DFT-r2SCAN gives Ge-substituted Pca2₁ ZrO2, 6.25% of cation sites (unstressed, one Zr30Ge2O64 SQS, uniform polarization inversion, SA-type oxygen displacement across the cation planes, Pbcm structure on the path) (remark: not checked against measurements) a ferroelectric switching barrier of 160.8 meV per formula unit, a reaction energy of polarization switching, E_final − E_initial, without dopant rearrangement of 0.2 meV per formula unit and a P_s along c (ΔP/2) of 79.0 μC/cm².

DFT (LDA) gives polar orthorhombic (Pca21) HfO2 with La on 6.25% of the cation sites, Sc on 6.25% of the cation sites and compensating vacancies on 3.12% of the O sites (stress-free, one quasi-random Hf28La2Sc2O62 cell, uniform polarization reversal with the polar and spacer layers swapping roles) (remark: not checked against measurements) a ferroelectric switching barrier of 53.2 meV per formula unit, a reaction energy of polarization switching, E_final − E_initial, without dopant rearrangement of 23.8 meV per formula unit and a P_s along c (ΔP/2) of 46.2 μC/cm².

DFT-r2SCAN predicts that Mg-substituted wurtzite ZnO (33.3% cation-site substitution) (biaxially strained (-2%) (0001) film, single Zn32Mg16O48 SQS, coherent polarization reversal through the layered hexagonal phase) (remark: not checked against measurements) has a ferroelectric switching barrier of 318.3 meV per formula unit and a reaction energy of polarization switching, E_final − E_initial, without dopant rearrangement of -0.1 meV per formula unit.

HSE06 on r2SCAN+rVV10 geometries gives polar orthorhombic (Pca21) HfO2 with Ce on 37.5% of the cation sites (stress-free, one quasi-random Hf20Ce12O64 cell, uniform polarization reversal with oxygen crossing the cation planes, through Pbcm) (remark: not checked against measurements; the polar phase is strongly distorted) a ferroelectric switching barrier of 178.5 meV per formula unit.